{"formula": "Ba5Fe11O20(BO3)", "sg": "R3", "xc": "r²SCAN", "volume [Å³ per atom]": 15}
{"formula": "MgS2", "sg": "Pnnm", "xc": "r²SCAN", "volume [Å³ per atom]": 19}
{"formula": "LaScNi4", "sg": "F-43m", "xc": "r²SCAN", "volume [Å³ per atom]": 15}
{"formula": "SrCu2ZnO4", "sg": "I4mm", "xc": "r²SCAN", "volume [Å³ per atom]": 13}